According to optB88-vdW//rev-vdW-DF2, the reaction AlH(Me-amd)* → AlH* + Me-amd* on Al-terminated Ni2Al3(10-11) (Me-amd: N,N'-dimethylacetamidinate) (remark: this method puts whole depositions too far uphill) has a reaction energy E_rxn, non-interacting separate adsorbates of -0.01 eV.

At the optB88-vdW//rev-vdW-DF2 level, the reaction Si2H6* → SiH3SiH2* + H* on Si-terminated TaSi2(10-12) precovered with 6.5 I per nm² (1.53 nm² cell) (remark: not checked against measurements; the surface itself rearranges; an adsorbed state may be short-lived; the search may have missed a lower arrangement of the layer) shows a reaction energy E_rxn, non-interacting separate adsorbates of 0.99 eV.

According to RPBE//rev-vdW-DF2, SiHCl3* → SiHCl2* + Cl* on Ni/Si-terminated NiSi(111) with 0.6 iPr-dad per nm² (1.54 nm² cell, iPr-dad: 1,4-diisopropyl-1,4-diazabutadiene) (remark: not checked against measurements) has a reaction energy E_rxn, non-interacting separate adsorbates of -1.24 eV.

According to r²SCAN+rVV10//rev-vdW-DF2, the bond scission of adsorbed CHCHCCH that gives CHCCHC* and H* on rhodium (100) (remark: not checked against measurements) has a reaction energy E_rxn, non-interacting separate adsorbates of 0.03 eV.

At the rev-vdW-DF2 level, the reaction OCFO* → CFO* + O* on Ir(100) (remark: not checked against measurements) shows a reaction energy E_rxn, non-interacting separate adsorbates of 0.04 eV.

At the RPBE//r²SCAN+rVV10 level, the reaction SiH4(g) + H* → SiH3* + H2(g) (exchange with a surface group; the molecule's Si atom gives one of its own H atoms to the leaving group, and takes the surface's) at a surface Si atom on 4H-SiC(0001):H (lateral cell area of 0.98 nm²) (remark: not checked against measurements) shows a ΔE_rxn from the separated reactants to the separated products, at the most favourable site found of 0.48 eV.

According to HSE06-D3(BJ)//r²SCAN+rVV10, the etch step (*O)2SiF2 + HCl(g) + NH3(g) → (*O)SiClF2 + *OH + NH3(g) (HCl breaking the Si-O back bond, with NH3 as the proton's relay; once the site has reacted with 1 HF) on a-SiO2 with 4.1 surface OH sites per nm² (1.45 nm² slab cell, reaction at the Si with starting bonds of 1.57 and 1.58 Å to F and 1.60 and 1.61 Å to O, of which the 1.61 Å one is cleaved) (remark: not checked against measurements; one patch of a glass that a learned potential made; one site of one small amorphous model; the surface is metastable, as it has a lower form) has a reaction energy from separated reactants to separated products of -0.08 eV.

According to rev-vdW-DF2, the reaction Hf(CH3O)(MeCp)2(CH3)* + H* → Hf(MeCp)2(CH3)* + CH3OH* on Si-terminated HfSi(210) (axes b < c < a) (remark: this method puts whole depositions too far uphill) has a reaction energy E_rxn, non-interacting separate adsorbates of 0.52 eV.